Simulation summary

Within r²SCAN shifted to the HSE06 gap + spin-orbit coupling, tetragonal Ba₅Bi₂OSe in P4/mmm, #123 is found to have a refractive index perpendicular to the c axis at 589 nm of 2.95 and a n_c(589 nm) of 3.09. tetragonal Ba₈Bi₅F in I-4, #82 was studied in r²SCAN+rVV10 shifted to the HSE06 gap, where its refractive index perpendicular to the c axis at 589 nm equals 3.59 and its n_c(589 nm) equals 3.44. orthorhombic NaCa₂Br₅ in Cmcm, #63 was studied in r²SCAN+rVV10 shifted to the HSE06 gap, where its refractive index n_a at 589 nm equals 1.71, its n (E ∥ b, λ = 589 nm) equals 1.72 and its n_c(589 nm) equals 1.73. tetragonal RaAg₂GeS₄ in I-42m, #121 was studied in r²SCAN shifted to the HSE06 gap, where its refractive index perpendicular to the c axis at 589 nm equals 2.59 and its n_c(589 nm) equals 2.40. Within r²SCAN shifted to the HSE06 gap, trigonal ThAg₂P₂ in P-3m1, #164 is found to have a refractive index perpendicular to the c axis at 589 nm of 5.54 and a n_c(589 nm) of 5.91. triclinic CuFeI₂Br₂ in P1, #1 was studied in r²SCAN+U+rVV10 shifted to the HSE06 gap, where its RI at 589 nm (vibration direction 31° from b) equals 3.07, its index of refraction at 26° to the a-axis for a wavelength of 589 nm equals 3.16 and its refractive index (589 nm, 51° from c) equals 4.00. Within r²SCAN+U shifted to the HSE06 gap, tetragonal ZnV₂O₄ in I4₁/a, #88 is found to have a refractive index perpendicular to the c axis at 589 nm of 2.22 and a n_c(589 nm) of 2.38. Within r²SCAN+rVV10 shifted to the HSE06 gap, monoclinic C₁₂H₁₈N₄Se₂ in C2/c, #15 is found to have a refractive index at 589 nm for light polarized nearly perpendicular to the ab plane of 1.68, a n (E ∥ b, λ = 589 nm) of 1.88 and an index of refraction at 4° to the a-axis for a wavelength of 589 nm of 2.06. rhombohedral TlBe₂NpCl₈ in R-3, #148 was studied in r²SCAN+rVV10 shifted to the HSE06 gap, where its refractive index perpendicular to the c axis at 589 nm equals 1.81 and its n_c(589 nm) equals 1.83. Within r²SCAN shifted to the HSE06 gap, orthorhombic KMnO₄ (potassium manganate(VII)) in Pnma, #62 is found to have a refractive index n_a at 589 nm of 2.20, a n (E ∥ b, λ = 589 nm) of 2.20 and a n_c(589 nm) of 2.21. In experiments on it, the refractive index is 1.59 (orthorhombic, at 589 nm, 298 K, anisotropic crystal). monoclinic NaBaMoN₃ in C2/c, #15 was studied in r²SCAN shifted to the HSE06 gap, where its index of refraction at 12° to the a-axis for a wavelength of 589 nm equals 2.88, its n (E ∥ b, λ = 589 nm) equals 2.89 and its refractive index (589 nm, 22° from c) equals 4.26. triclinic Cd₄Te₃O₁₁(TeO₃) in P-1, #2 was studied in r²SCAN shifted to the HSE06 gap, where its refractive index (589 nm, 45° from c) equals 2.06, its RI at 589 nm (vibration direction 42° from b) equals 2.07 and its index of refraction at 7° to the a-axis for a wavelength of 589 nm equals 2.13. Within r²SCAN shifted to the HSE06 gap, Sr2NpO4 in Pbam is found to have a refractive index n_a at 589 nm of 1.91, a n (E ∥ b, λ = 589 nm) of 1.94 and a n_c(589 nm) of 2.08. orthorhombic Cs₂CaBr₃Cl in Immm, #71 was studied in r²SCAN+rVV10 shifted to the HSE06 gap, where its refractive index n_a at 589 nm equals 1.69, its n (E ∥ b, λ = 589 nm) equals 1.70 and its n_c(589 nm) equals 1.71. monoclinic KCoVCl₆ in C2, #5 was studied in r²SCAN+U+rVV10 shifted to the HSE06 gap, where its refractive index (589 nm, 18° from c) equals 1.76, its index of refraction at 19° to the a-axis for a wavelength of 589 nm equals 1.80 and its n (E ∥ b, λ = 589 nm) equals 1.81. Within r²SCAN shifted to the HSE06 gap + spin-orbit coupling, orthorhombic Cs₂HgPb in Cmcm, #63 is found to have a refractive index n_a at 589 nm of 2.42, a n (E ∥ b, λ = 589 nm) of 3.16 and a n_c(589 nm) of 2.71. tetragonal LiCuCoF₆ in P4₂nm, #102 was studied in r²SCAN+U shifted to the HSE06 gap, where its refractive index perpendicular to the c axis at 589 nm equals 1.93 and its n_c(589 nm) equals 1.73. Within r²SCAN+rVV10 shifted to the HSE06 gap, monoclinic TlMgAuSe₂ in P2/c, #13 is found to have a refractive index (589 nm, 35° from c) of 2.84, an index of refraction at 19° to the a-axis for a wavelength of 589 nm of 3.07 and a n (E ∥ b, λ = 589 nm) of 3.10. Within r²SCAN+rVV10 shifted to the HSE06 gap, monoclinic C₁₂H₆N₄ in C2/c, #15 is found to have a refractive index (589 nm, 25° from c) of 1.59, an index of refraction at 35° to the a-axis for a wavelength of 589 nm of 1.86 and a n (E ∥ b, λ = 589 nm) of 1.91. Within r²SCAN+rVV10 shifted to the HSE06 gap, Ba2GdInSe5 in Cmc21 is found to have a refractive index n_a at 589 nm of 2.79, a n (E ∥ b, λ = 589 nm) of 2.68 and a n_c(589 nm) of 2.77. tetragonal La₂CdO₂Se₂ in P4₂/nmc, #137 was studied in r²SCAN shifted to the HSE06 gap, where its refractive index perpendicular to the c axis at 589 nm equals 2.54 and its n_c(589 nm) equals 2.49. monoclinic Li₂Y₂NpS₆ in C2/m, #12 was studied in r²SCAN shifted to the HSE06 gap, where its refractive index at 589 nm for light polarized nearly perpendicular to the ab plane equals 2.26, its index of refraction at 3° to the a-axis for a wavelength of 589 nm equals 2.43 and its n (E ∥ b, λ = 589 nm) equals 2.43. monoclinic Tl₄VCl₇ in C2/m, #12 was studied in r²SCAN+U+rVV10 shifted to the HSE06 gap, where its n (E ∥ b, λ = 589 nm) equals 2.07, its refractive index (589 nm, 10° from c) equals 2.12 and its refractive index at 589 nm for light polarized almost perpendicular to the bc plane equals 2.25. Within r²SCAN shifted to the HSE06 gap, orthorhombic LuInO₃ in Pnma, #62 is found to have a refractive index n_a at 589 nm of 2.05, a n (E ∥ b, λ = 589 nm) of 2.02 and a n_c(589 nm) of 2.05.